- short-circuited Mo(110)/Hf0.5Zr0.5O2(001)/Mo(110) capacitor with a polar Pca2_1 film, 8 cation planes thick, ordered alloy, bcc Mo strained to fit the film, single domain, polarization counted from cubic fluorite, with Ge in place of all the outermost cations at its top interface, at the top electrode: PBEsol with a finer k-mesh on r²SCAN+rVV10 geometries (remark: the same calculation in r2SCAN+rVV10 missed its lab check; an interface reacted; includes any change in the interface's bonding) change in the electron barrier on polarization switching (pointing away from the electrode minus toward it) 1.50 eV
- single B adatom on the Al(110) surface: r²SCAN+rVV10 (remark: this method missed its lab check on barriers) hopping diffusion barrier in the easiest direction 0.713 eV, hopping diffusion barrier in the second easiest direction 1.095 eV
- CHCHCCH(O)CH2CH2CC* → CCHCCH(O)CH2CH2CC* + H* on Ir(100): r²SCAN+rVV10//rev-vdW-DF2 (remark: the same calculation in rev-vdW-DF2 missed its lab check) activation barrier from the adsorbed reactant 0.99 eV
- aqueous cleavage of the Si-N bond of Si(OPO(OH)2)(OH)2-NHSiH3 (a cluster model of nitride in phosphoric acid) by OH⁻ with N(CH3)4⁺, associative mechanism, 3 additional explicit waters, preformed etchant complex at 1 mol/L: ωB97M-V/SMD//B3LYP-D4 (remark: this method missed its lab check) Gibbs energy of the reactant complex relative to the separated reactants (25 °C) -95.6 kJ/mol, Gibbs energy of the first transition state relative to the separated reactants (Si-O forms and H transfer, 25 °C) -35.1 kJ/mol, Gibbs energy of the intermediate relative to the separated reactants (adduct, 25 °C) -102.2 kJ/mol, Gibbs energy of the second transition state relative to the separated reactants (Si-N breaks, 25 °C) -93.2 kJ/mol, Gibbs energy of the product complex relative to the separated reactants (25 °C) -130.6 kJ/mol
- GaP (F-43m), sulfur on the phosphorus sublattice at the P-core Lomer dislocation, Burgers vector 1/2⟨110⟩, line along ⟨110⟩, glide plane (001), core structure: 5/7 ring, one defect per 15.4 Å of line: HSE06 on r²SCAN geometries (remark: not checked against measurements; includes the potential of a charged line, which depends on the cell; the crystal between the cell's cores is strongly sheared) transition level above the bulk valence band (+1/-1, at the core) 1.33 eV
- bilayer of MoSiGeN4 (N-Si-N-Mo-N-Ge-N from the bottom) on WSi2N4 with its upper layer shifted 1/6 of the cell's long diagonal from AbBcBbA AcCbCcA stacking, sites lettered from the bottom, anions in capitals, strained to a common lattice, AbBcBbA BaAcAaB is at 1/3: r²SCAN+rVV10 (remark: not checked against measurements) energy relative to AbBcBbA BaAcAaB stacking 56.58 meV per unit cell, interlayer spacing between the facing atomic planes 3.225 Å, electrostatic potential step (vacuum above minus below) -578.1 mV
- amorphous oxide with a metal composition of In:Ga:Zn = 1:2:1, O atom (bonded to 1 In and 2 Ga; 3.63 Å from the defect) at an O vacancy holding one H (charge -1; as H on metal; the missing O was bonded to 1 In, 1 Ga and 1 Zn; nearest metals Zn at 1.7 Å, Ga at 1.9 Å, In at 2.6 Å, Ga at 3.0 Å and Ga at 3.4 Å): DFT (r2SCAN) (remark: such values missed their lab check; a learned potential made the glass; it may ionize in a larger cell; metals trap two of the electrons, and in HSE06 such forms are almost never as stable as charge +1) quadrupole coupling C_Q of ¹⁷O 5.27 MHz, field-gradient asymmetry η 0.62
- aqueous SiF3-Ge(GeH3)3 + HF2⁻ reaction (Si–Ge cleavage, SiGe cluster model), 3 extra explicit H2O, [etchant] = 1 M, associative pathway: PBE0-D3(BJ)/SMD//B3LYP-D4 (remark: this method missed its lab check; no saddle was found, so a constrained structure stands in for it) Gibbs energy of the first transition state relative to the separated reactants (Si-F forms, 25 °C) 35.0 kJ/mol
- MoCp(CO)2(NO) adsorbed on Mo(321) precovered with 10.8 O per nm², 1.67 nm² surface supercell: optB88-vdW//rev-vdW-DF2 (remark: the same calculation in rev-vdW-DF2 missed its lab check on clean surfaces) adsorption energy (negative if bound) -3.00 eV
- Ge (Fd-3m), Ti on Ge's site at the 90° Shockley partial, Burgers vector 1/6⟨112⟩, line along ⟨110⟩, glide plane (111), core structure: glide set, with the single-period reconstruction, one defect per 16.1 Å of line: HSE06 on r²SCAN geometries (remark: the same calculation in r2SCAN missed its lab check in Si; the clean core has a lower form, which was corrected for; an electronic state is unsure) binding energy to the dislocation (positive if they attract, Fermi level at mid-gap, charge 0 at the core and -1 in the bulk) 1.23 eV, binding energy to the dislocation (positive if they attract, charge 0) 1.24 eV, binding energy to the dislocation (positive if they attract, charge -1) 1.23 eV
- defect complex of C_O and H near the interface of amorphous Al2O3 on amorphous InGaZn4O7, 6.6 Å from interface 1 on the amorphous InGaZn4O7 side: HISS (remark: one site in one model; a metastable level in HSE06; includes a wider rearrangement of the stack; the same calculation in HSE06 missed its lab check) transition level above valence band of amorphous InGaZn4O7 (+4/+3) 1.63 eV
- one W atom dissolved in the fluorosilicate dielectric (SiOF) with 7% F, for q = 0, averaged over cells with only the lowest-energy site of each counted: r²SCAN+rVV10 on r²SCAN geometries (remark: not checked against measurements; the glass is a bond-switching model) solution energy (against bulk W) 6.06 eV, solution energy (against a free W atom) -2.29 eV
- Si (Fd-3m), interstitial Na at the Frank partial of interstitial type, Burgers vector 1/3⟨111⟩, line along ⟨110⟩, fault plane (111), core structure: 5/7 ring, with every atom fourfold, one defect per 15.4 Å of line: dielectric-dependent r²SCAN hybrid on r²SCAN geometries (remark: the same calculation in r2SCAN missed its lab check) binding energy to the dislocation (positive if they attract, charge +1) 1.10 eV
- amorphous In-Ga-Zn oxide (In:Ga:Zn = 1:3:2), O atom (bonded to 2 Ga and 1 Zn; 3.84 Å from the defect) at an O vacancy with one H 3.8 Å away (charge -1; as H on metal; the missing O was bonded to 3 Ga; the metals nearest to the vacant site are Ga at 1.4 Å, In at 2.1 Å, Zn at 2.4 Å, Ga at 3.3 Å and Ga at 3.4 Å): DFT (r2SCAN) (remark: such values missed their lab check; a learned potential made the glass; metals trap two of the electrons, and in HSE06 such forms are almost never as stable as charge +1) quadrupole coupling C_Q of ¹⁷O 6.01 MHz, field-gradient asymmetry η 0.62
- hydroxyl-covered wurtzite-type ZnO(0001) with 5.6 bridged OH groups per nm², band of the bend of OH bonded to three Zn (the lower in wavenumber of 2 such; one mode per cell) at the reacting site before the step O-H* + HfCl4 → O-HfCl3* + HCl, 1.1 nm² supercell: DFT (PBEsol) (remark: not checked against measurements; the slab has an unscreened polarization field; less sure, as it couples to atoms that were held; rough, from few k-points) infrared intensity (per cell, summed over both in-plane directions) 400 km/mol
- Ga-Zn-O in the amorphous phase (Ga:Zn at. ratio 1:2), O atom (bonded to 1 Ga and 2 Zn; 3.69 Å from the defect) at an O vacancy (charge +2; the missing O was bonded to 2 Ga and 2 Zn; nearest metals Zn at 2.1 Å, Ga at 2.2 Å, Ga at 2.5 Å, Zn at 2.6 Å and Zn at 3.1 Å): LAK on r²SCAN geometries (remark: such values missed their lab check; a learned potential made the glass; includes a lasting rearrangement of the glass) quadrupole coupling C_Q of ¹⁷O 4.64 MHz
- Si2N2O (Cmc2_1), pair made of B incorporated on the Si sublattice and C incorporated on the N sublattice, net charge 0 e: DFT (r2SCAN) (remark: such values missed their lab check) initial-state N 1s binding-energy shift from the perfect crystal (one atom 3.7 Å from the defect's centre) 0.12 eV, initial-state N 1s binding-energy shift from the perfect crystal (one atom 3.9 Å from the defect's centre) -0.28 eV
- beta-ZrF4 (-111), reaction ZrI3* + F* → Zr vacancy + ZrFI3(g) at a top Zr atom (originally bonded to 6 F), surface unit cell of 1.80 nm²: HSE06-D3(BJ)//r²SCAN+rVV10 (remark: not checked against measurements) desorption energy of the etch product 1.91 eV
- single W adatom at a type-A step edge (square microfacet) of Pd(111): DFT (PBEsol) (remark: the same calculation in r2SCAN+rVV10 missed its lab check on barriers; the adatom is metastable, as it's lower once it enters or rearranges the surface) hopping barrier along the step's foot 0.984 eV
- gaseous BiO, name: bismuth monoxide: binary-encounter-Bethe (BEB) theory on Hartree-Fock orbitals with an ωB97M-V threshold (remark: not checked against measurements) electron-impact ionization rate coefficient (Maxwellian electrons, kT = 2 eV) 3.6e-16 m³/s, electron-impact ionization rate coefficient (Maxwellian electrons, kT = 3 eV) 2.3e-15 m³/s
- bare (-111) surface of monoclinic ZrO2, intact adsorbed Sn(NMe2)4, surface coverage 0.75 nm⁻²: r²SCAN on r²SCAN+rVV10 geometries shift of the vacuum level by the adsorbate (relative to the adsorbate-free surface) -0.29 eV
- SiI3CH3* dissociating to CH3* + SiI3* on Mo/Si-terminated tetragonal MoSi2 (110): optB88-vdW//rev-vdW-DF2 (remark: the same calculation in rev-vdW-DF2 missed its lab check; a much lower path may exist) activation barrier from the adsorbed reactant 1.86 eV, energy of the transition state relative to the gas-phase reactant -1.08 eV
- NbAl3 (I4/mmm), D0₂₂ lattice under isotropic (hydrostatic) tension: DFT (PBEsol) hydrostatic tensile stress (at 0.8% mean linear strain) 3.03 GPa, hydrostatic tensile stress (at 2% mean linear strain) 7.01 GPa, hydrostatic tensile stress (at 4% mean linear strain) 12.3 GPa, hydrostatic tensile stress (at 6% mean linear strain) 16.2 GPa, hydrostatic tensile stress (at 8% mean linear strain) 19.0 GPa, hydrostatic tensile stress (at 10% mean linear strain) 20.9 GPa
- In-Ga-O in the amorphous phase (In:Ga at. ratio 1:2), Ga atom (bonded to 5 O; to 4 O without the defect; 2.37 Å from the defect) at an O vacancy (charge +2; the missing O was bonded to 1 In and 2 Ga; nearest metals In at 2.1 Å, Ga at 2.2 Å, Ga at 2.4 Å, Ga at 3.0 Å and Ga at 3.7 Å): HSE06 on r²SCAN geometries (remark: such values missed their lab check; a learned potential made the glass; includes a lasting rearrangement of the glass; the sign means little, as η is near 1) quadrupole coupling C_Q of ⁷¹Ga 26.8 MHz
- bixbyite In2O3 (Ia-3), Mo incorporated on the In sublattice, charge +1, spin 1, on the In site with 6 O at a mean 2.19 Å, about C2 symmetry, nucleus: In with 6 O at 2.12 to 2.30 Å, 3.39 Å from the atom with the most spin, mean of 2 alike: r²SCAN on HSE06 geometries (remark: the isotropic part lacks core polarization) isotropic ¹¹⁵In hyperfine coupling a 95.6 MHz, axial ¹¹⁵In hyperfine coupling b (A∥ = a + 2b) 1.23 MHz
- pristine (110) facet of Ta, ordered monolayer of the carboxylic acid C8H8O2 (R-COOH → RCOO* + ½ H2, R = benzyl), coverage 4.35 molecules nm⁻², 2 per surface cell: rev-vdW-DF2 (remark: not checked against measurements) work function of the uncoated surface 4.98 eV
- fluorinated (-111) surface of monoclinic HfO2 with 18.3 F atoms per nm², reaction Hf* + 4 F* + 3 SiBr4(g) → Hf vacancy + HfFBr3(g) + 3 SiFBr3(g) at a top Hf atom (originally bonded to 6 F; already out on the surface, 6.3 Å from its lattice site), reconstructed surface, 1.31 nm² cell: r²SCAN+rVV10 (remark: this method missed its lab check on which materials etch; the surface has many rebuilt forms, and lower ones may exist; the surface is metastable, as it has a lower form) overall reaction energy per atom removed 1.51 eV
- Cl elimination from adsorbed cyclo[CH(SiCl3)CHCHCHCH] to cyclo[CH(SiCl2)CHCHCHCH]* and Cl* on the ZrSi2(021) surface terminated by Si (axes c < a < b): optB88-vdW//rev-vdW-DF2 (remark: the same calculation in rev-vdW-DF2 missed its lab check; DFT didn't follow the whole path) activation barrier from the adsorbed reactant 1.25 eV, energy of the transition state relative to the gas-phase reactant -0.27 eV
- barium and niobium co-doped tetragonal-phase ZrO2 (P42/nmc), at 3.12% and 6.25% of cation sites, respectively, zero pressure, one Zr29Nb2BaO64 SQS: HSE06 on r²SCAN+rVV10 geometries (remark: not checked against measurements) calculated band gap (counting any defect levels) 4.79 eV
- BN (F-43m), C incorporated on the N sublattice, overall spin moment 0 μB when the defect charge is +1, 1 μB when it is 0: hybrid DFT (HSE06) (remark: such values missed their lab check) effective phonon energy (charge +1, along the +1/0 configuration coordinate) 75 meV, relaxation energy (charge 0, from the geometry of charge +1) 1.02 eV, Huang Rhys factor (charge 0, from the geometry of charge +1) 9.9, effective phonon energy (charge 0, along the +1/0 configuration coordinate) 97 meV, emission width at 0 K (electron capture at charge +1) 0.77 eV
- V_O defect in the interface region of a-Y2O3 on a-SiO2, site in the amorphous SiO2 film, 0.2 Å off interface 1, bonds to 2 silicon and 1 yttrium: HISS (remark: one site in one model; a metastable level in HSE06; not converged with the cell's size; the same calculation in HSE06 missed its lab check) transition level above valence band of amorphous Y2O3 (+2/+1) 2.57 eV
- two-Hf-backed O dangling-bond trap near the amorphous HfO2/single-layer WS2 interface, 1.2 Å into the amorphous HfO2 from interface 1, total charge 0, reaction: O-H + H′2 → O-H′ + HH′: r²SCAN+rVV10 (remark: one path at one site in one model; not checked against measurements) energy of the initial state relative to the neutral passivated site alone and H2 in the gas 0.10 eV, energy of the transition state relative to the neutral passivated site alone and H2 in the gas 1.40 eV, energy of the final state relative to the neutral passivated site alone and H2 in the gas 0.10 eV